DFT results

Task: estimate the RPBE result for hexagonal WC (tungsten monocarbide) (No. 187) (WC-type crystal, [2-1-10] tensile test, cell otherwise free to relax).
Answer: true axial stress σt under 1% tensile strain 5.70 GPa, true axial stress σt under 2.5% tensile strain 13.6 GPa, true axial stress σt under 5% tensile strain 25.0 GPa, true axial stress σt under 7.5% tensile strain 34.6 GPa, true axial stress σt under 10% tensile strain 42.8 GPa and true axial stress σt under 12.5% tensile strain 49.1 GPa

Q: What does DFT-r2SCAN give for an O atom (bonded to 2 Ga and 1 Zn; 2.82 Å from the defect) at an O vacancy holding one H (charge -1; as H on metal; the missing O was bonded to 2 In and 1 Ga; nearest metals Ga at 1.7 Å, In at 2.6 Å, Ga at 3.2 Å, Zn at 3.3 Å and In at 3.5 Å) in a-InGaZnO4 at a low density of 4.75 g/cm³ (remark: not checked against measurements; a learned potential made the glass; it may ionize in a larger cell; metals trap two of the electrons, and in HSE06 such forms are almost never as stable as charge +1; without the cell's charged background, about 0.2 eV higher per unit of positive charge; with the core hole its sign may differ)?
A: The initial-state O 1s binding energy relative to the average for oxygen in the defect-free film is 0.08 eV and the defect-induced initial-state shift in the O 1s binding energy of the same atom is -0.06 eV.

Task: estimate the transition-state theory on r2SCAN+rVV10 result for the reaction O-H* + HfI4 → O-HfI3* + HI at a full inhibitor layer of butanethiol (bound by BuSH + OH* → C4H9S* + H2O; 3.3 per nm²) on amorphous HfO2 with 6.7 OH per nm² (1.19 nm² cell, gas at 10 Pa) (remark: not checked against measurements; one patch of a glass that a learned potential made; with estimated vibrations).
Answer: log10 of the first-order pre-exponential factor for reaction of the adsorbed species in s⁻¹ at 250 °C 13.1 and log k (base 10, k in s⁻¹) for the surface reaction from the adsorbed state at 250 °C -1.1

Task: estimate the rev-vdW-DF2 result for the bond scission of adsorbed BH2Br that gives BHBr* and H* on molybdenum (321).
Answer: dTS(B-H), breaking bond 1.90 Å, transition-state imaginary-mode wavenumber with immobile slab atoms, sign dropped 167 1/cm, q_ads(TS), net Bader charge -1.02 e and ZPVE correction to the forward barrier height -0.09 eV

Task: estimate the DFT-r2SCAN result for interstitial O in amorphous Ga-Zn-O with an Ga/Zn atomic ratio of 5/1 (at a site where it rests at charge 0 as a peroxide ion, with O bonded to Ga at 1.90 Å, Ga at 2.23 Å, Zn at 2.36 Å, and O bonded to Ga at 1.96 Å, Ga at 2.08 Å) (remark: a learned potential made the glass; not checked against measurements, and a related check on crystals missed; a single hole may be bound too weakly; one site in one model).
Answer: effective U of the defect -0.29 eV

Q: What does ωB97X-D3(BJ) give for the reactant complex of the gas-phase ligand exchange Mo(CH2CHCH2)Cp(CO)2 + AlCl3 → Mo(CH2CHCH2)Cl(CO)2 + AlCpCl2 (spin-zero state)?
A: The molar entropy at 298 K and 1 bar referenced to the isolated reactants is -176.4 J/(mol K), the d(O–Al) of the additional bond between the reactants is 1.90 Å, the MBO of the extra O–Al bond between the two reactants is 0.60 and the net Hirshfeld charge on the first reactant moiety is 0.32 e.

Task: estimate the transition-state theory with Eckart tunneling on PBE0-D3(BJ)//ωB97X-D3(BJ) result for the gas-phase formation of RhH(PF3)2 and SiHCl3 from RhCl(PF3)2 and SiH2Cl2 via ligand exchange (remark: not checked against measurements; overstated, as the saddle lies below the reactants).
Answer: log10 k_HPL at 100 °C (k in cm³/molecule/s) -10.0, log10 k_HPL at 200 °C (k in cm³/molecule/s) -10.3, log10 k_HPL at 300 °C (k in cm³/molecule/s) -11.1 and log10 k_HPL at 400 °C (k in cm³/molecule/s) -11.8

Q: What does r2SCAN+rVV10 give for the Cu3 cluster on a (101)-oriented α-cristobalite SiO2 substrate with an areal density of 4.9 Si-CH3/nm² (lowest-energy 2D structure, lying flat) (remark: the flat form isn't level)?
A: The shortest Cu-Cu bond length in the cluster is 2.27 Å, the shortest bond length to surface H is 1.87 Å, the cluster net charge from Bader analysis is 0.05 e, the total Hirshfeld spin moment of the cluster is 0.9 μB and the E_adh, frozen free-cluster reference (positive = bound) is 0.96 eV.

Q: What does optB88-vdW//rev-vdW-DF2 give for CH3N(CH3)CH2C(CH2)O/δ-Ni2Si(100) (Ni-terminated, axes b < a < c) (remark: the same calculation in rev-vdW-DF2 missed its lab check)?
A: The energy of formation from CH4(g), H2O(g), NH3(g) and H2(g) is 3.43 eV.

Q: What does r2SCAN+rVV10//rev-vdW-DF2 give for the surface step RuO2(ads) → RuO(ads) + O(ads) on CsCl-structured RuSi(110) with mixed Ru/Si termination (remark: the same calculation in rev-vdW-DF2 missed its lab check; the surface itself rearranges; the barrier may be too low, as DFT didn't follow the whole path; the barrier may be far too high, as the path may not begin at the reactant's lowest pose)?
A: The ETS − EIS, with the adsorbed reactant as initial state is 1.15 eV.

Task: estimate the one-shot HSE06 on r2SCAN+rVV10 orbitals and geometries result for a free-standing (110) slab of tetragonal (P42/nmc) Hf0.5Zr0.5O2 with 4 cation layers (3.6 × 3.6 × 5.2 Å cell setting, Hf/Zr ordered in alternate layers, 2 O removed per 26 Å² of each surface and 2 F added per atom removed) (remark: not checked against measurements; the film left that phase as it relaxed, and what it became depends on the search).
Answer: excess energy normalised to surface area, averaged over both sides, taking the crystal and free HF and H2O at 0 K as zero -1.612 J/m2 and total energy referenced to the monoclinic (P21/c) bulk crystal and isolated HF and H2O at T = 0 K -533.6 meV per cation

Q: What does r2SCAN-D4//ωB97X-D3(BJ) give for the gas-phase ion-pair dissociation e⁻ + ZrCl3(NH2) → ZrCl2(NH2)⁺ + Cl⁻ + e⁻ (remark: not checked against measurements)?
A: The Eth (thermochemical, 0 K) is 8.50 eV.